Calculated properties

[r2SCAN] LaPtZnGe2 in I-4m2: Ge quadrupolar asymmetry parameter η_Q = 0.17
[r2SCAN] Ni4IrPt4 in I4/mmm: Ni quadrupolar asymmetry parameter η_Q = 0.39, main component V_zz of the EFG tensor at Ir = 13.4 ×10²¹ V/m², Ir quadrupolar asymmetry parameter η_Q = 0.00
[r2SCAN] Cr2IrAl2B2 in Cmmm: B quadrupolar asymmetry parameter η_Q = 0.50
[r2SCAN+rVV10] Pt3Bi5Te in P2/m: Te quadrupolar asymmetry parameter η_Q = 0.59
[r2SCAN] BaSr4Zn in P4/mmm: Ba quadrupolar asymmetry parameter η_Q = 0.00, Zn quadrupolar asymmetry parameter η_Q = 0.00
[r2SCAN] HfPd6Au2 in C2/m: Hf quadrupolar asymmetry parameter η_Q = 0.76, main component V_zz of the EFG tensor at Au = -10.7 ×10²¹ V/m², Au quadrupolar asymmetry parameter η_Q = 0.04
[r2SCAN] Hf2ZrIrAu2Ga3 in Amm2: Hf quadrupolar asymmetry parameter η_Q = 0.23
[r2SCAN] Sr2LaZn in P4mm: La quadrupolar asymmetry parameter η_Q = 0.00, Zn quadrupolar asymmetry parameter η_Q = 0.00
[r2SCAN] La2NiIr4P3 in P-4m2: La quadrupolar asymmetry parameter η_Q = 0.14
[r2SCAN] La2Pt6GaB in I4mm: La quadrupolar asymmetry parameter η_Q = 0.08
[r2SCAN] Pd3AgAu3 in P63/m: Pd quadrupolar asymmetry parameter η_Q = 0.49
[r2SCAN] FeRhPt in Cmcm: Fe quadrupolar asymmetry parameter η_Q = 0.11, Rh quadrupolar asymmetry parameter η_Q = 0.90, main component V_zz of the EFG tensor at Pt = 3.14 ×10²¹ V/m², Pt quadrupolar asymmetry parameter η_Q = 0.28